Computed values

formula & space group & method & remark & electron effective mass m* [m_0] \\
\hline
Sr2SiGeO6 & P21 & LDA & - & 0.43 \\
Be3Hg2ZnS6 & P3m1 & MS0 & - & 0.28 \\
B$_5$N$_4$As & I$\bar{4}$, tetragonal & PBEsol & doubtful & 0.34 \\
CdZn$_4$S$_2$Te$_3$ & R3m, rhombohedral & PBEsol & - & 0.10 \\
InAl$_2$Te$_3$ & C2/m, monoclinic & rVV10 & - & 0.19 \\
RbTl$_2$TaO$_4$ & Cm, monoclinic & r2SCAN & - & 0.79 \\
Cu2SnO2 & C2/c & WC & - & 0.34 \\
KLiSeO$_4$ & F$\bar{4}$3m, cubic & LAK & - & 0.59 \\